Calculated properties

When stannite-type Cu$_{2}$HgGeS$_{4}$ (-2% equibiaxial strain in (100)) is calculated with HSE12+SOC, the theoretical minimum vertical band gap is 1.558 eV, the ΔE vs. the undeformed cell is 4.208 meV/atom and the average in-plane stress (tensile positive) is -1.691 GPa. As measured, unstrained Cu2HgGeS4 (high-temperature orthorhombic, Pmn21) has a band gap of 1.6 eV.
We ran r2SCAN+D3(BJ) on Bi2 Ge3 O9 [P6$_{3}$/m, hexagonal] (-3.6% equibiaxial strain in (11$\bar{2}$0)) and found that its theoretical minimum vertical band gap is 3.612 eV.